La3CuO2S3 (space group Pnma) was studied in r2SCAN meta-GGA, where its compression modulus equals 90 GPa.
Within r2SCAN+rVV10, BaCaCdAs2 (space group Cmc2_1) is found to have a compression modulus of 47 GPa.
Within r2SCAN meta-GGA, SrMgZn2In2 (space group P-3m1) is found to have a compression modulus of 47 GPa.
ZnSnP2 (space group P-4m2) was studied in r2SCAN meta-GGA, where its compression modulus equals 74 GPa. When ZnSnP2 (chalcopyrite, I-42d) is measured, the bulk modulus is 69.4 GPa (298 K).
Within r2SCAN meta-GGA, Cu2GaBSe4 (space group I-4) is found to have a compression modulus of 81 GPa.
EuNi4B (space group P6/mmm) was studied in r2SCAN meta-GGA, where its compression modulus equals 151 GPa.
Sr2MnSbSe5 (space group Cmc2_1) was studied in r2SCAN+rVV10, where its compression modulus equals 44 GPa.
TaNi5Zn2 (space group I4/mmm) was studied in r2SCAN meta-GGA, where its compression modulus equals 200 GPa.
Within r2SCAN meta-GGA, SrIn5Ga2 (space group Immm) is found to have a compression modulus of 42 GPa.
Within r2SCAN meta-GGA, Mn3FeGe2 (space group Ibam) is found to have a compression modulus of 94 GPa.
BaZn2Al5 (space group Immm) was studied in r2SCAN meta-GGA, where its compression modulus equals 63 GPa.
Within r2SCAN+rVV10, HfTeSe4 (space group C2/m) is found to have a compression modulus of 32 GPa.
IrSn4 (space group P3121) was studied in r2SCAN meta-GGA, where its compression modulus equals 90 GPa.
La2Pd2Sn (space group P4/mbm) was studied in r2SCAN meta-GGA, where its compression modulus equals 80 GPa.
Within r2SCAN meta-GGA, SrPdIn3 (space group I4mm) is found to have a compression modulus of 57 GPa.
Cu2MgO4 (space group R3m) was studied in r2SCAN meta-GGA, where its compression modulus equals 170 GPa.
MgIn2 (space group Immm) was studied in r2SCAN meta-GGA, where its compression modulus equals 46 GPa.
Within r2SCAN meta-GGA, BaMg2RhIn (space group P4/mmm) is found to have a compression modulus of 51 GPa.
Within r2SCAN meta-GGA, MgSc4Se5 (space group I4/m) is found to have a compression modulus of 83 GPa.
Ba5Zn5In (space group P-6m2) was studied in r2SCAN meta-GGA, where its compression modulus equals 25 GPa.
Within r2SCAN meta-GGA, α-NbPt3 is found to have a compression modulus of 271 GPa.
Within r2SCAN meta-GGA, Ta2Mn3Si (space group P6_3/mmc) is found to have a compression modulus of 202 GPa.
YIr2Si (space group I41/amd) was studied in r2SCAN meta-GGA, where its compression modulus equals 189 GPa.
TlNbO(P2O7) (space group P2_1/c) was studied in r2SCAN meta-GGA, where its compression modulus equals 34 GPa.
TaW3 (space group Cmcm) was studied in r2SCAN meta-GGA, where its compression modulus equals 292 GPa.
Within r2SCAN meta-GGA, ErPtGe2 (space group Immm) is found to have a compression modulus of 127 GPa.
Y4CuAg2Al (space group R-3m) was studied in r2SCAN meta-GGA, where its compression modulus equals 71 GPa.
Within r2SCAN meta-GGA, K4P2S6·4H2O (space group P2_1/c) is found to have a compression modulus of 21 GPa.
Within r2SCAN meta-GGA, ScZrZn6 (space group Amm2) is found to have a compression modulus of 100 GPa.
CaFe3Si2O8(OH) (space group P2_1/c) was studied in r2SCAN+U, where its compression modulus equals 137 GPa.
Within r2SCAN meta-GGA, Cr3FeAs4 (space group P2/m) is found to have a compression modulus of 100 GPa.
Cu2MnZrS4 (space group I-42m) was studied in r2SCAN meta-GGA, where its compression modulus equals 74 GPa.